Calculated properties

With PET-OMAD-S+D3(BJ) (machine-learned potential), we obtain for InTe in R-3m (-1.6% biaxial strain in the (0001) plane) an E(ε) − E(0) of 3.446 meV/atom and an average in-plane stress (σxx + σyy)/2 (tensile > 0) of -1.066 GPa.
With PET-MAD-S 1.6 (machine-learned potential), we obtain for AuAlSSe in I212121 a formation energy of -0.6 eV/atom.